DFT results

Within rev-vdW-DF2, the reaction H2O* + O* → 2 OH* on Ni-terminated δ-Ni2Si(100) (axes b < a < c) precovered with 15.3 Si per nm² (surface cell area 1.05 nm²) is found to have an oxygen-hydrogen distance in the activated complex (bond being broken) of 1.21 angstrom, a d$_{TS}$(H-O), forming bond of 1.22 angstrom, a magnitude of the TS imaginary frequency with the slab atoms held fixed of 463 1/cm, a q$_{Bader}$(ads) at the TS of -1.68 e and a change in forward activation energy on including zero-point energy of -0.08 eV. Within rev-vdW-DF2, the bond-breaking step CH$_{3}$CH(CH$_{3}$)OH* → CH$_{3}$CH(CH$_{3}$)O* + hydrogen adatom on ruthenium (0001) with a preadsorbed CH$_{2}$CHCH$_{2}$ density of 2.9 nm⁻² (surface cell area 1.02 nm²) is found to have an oxygen-hydrogen distance in the activated complex (bond being broken) of 1.42 angstrom, a magnitude of the TS imaginary frequency with the slab atoms held fixed of 1043 1/cm, a q$_{Bader}$(ads) at the TS of -0.40 e and a change in forward activation energy on including zero-point energy of -0.23 eV. the reaction COH* → CO* + H* on Si-terminated ZrSi2(021) (axes c < a < b) was studied in rev-vdW-DF2, where its oxygen-hydrogen distance in the activated complex (bond being broken) equals 1.25 angstrom, its magnitude of the TS imaginary frequency with the slab atoms held fixed equals 1261 1/cm, its q$_{Bader}$(ads) at the TS equals -1.38 e and its change in forward activation energy on including zero-point energy equals -0.16 eV. Within rev-vdW-DF2, CH$_{2}$OH(ads) → HCHO(ads) + H(ads) on Ti$_{5}$Si$_{3}$(0001) with mixed Si/Ti termination (remark: the program warned about an electronic state) is found to have an oxygen-hydrogen distance in the activated complex (bond being broken) of 1.33 angstrom, a magnitude of the TS imaginary frequency with the slab atoms held fixed of 1304 1/cm, a q$_{Bader}$(ads) at the TS of -1.00 e and a change in forward activation energy on including zero-point energy of -0.17 eV. hydrogenation of the surface acac ligand to Hacac* by H$_{2}$O*, leaving OH*, on Cu(111) (Hacac: acetylacetone (enol), acac: acetylacetonate) was studied in rev-vdW-DF2, where its oxygen-hydrogen distance in the activated complex (bond being broken) equals 1.24 angstrom, its d$_{TS}$(O-H), forming bond equals 1.18 angstrom, its magnitude of the TS imaginary frequency with the slab atoms held fixed equals 336 1/cm, its q$_{Bader}$(ads) at the TS equals -0.70 e and its change in forward activation energy on including zero-point energy equals -0.08 eV.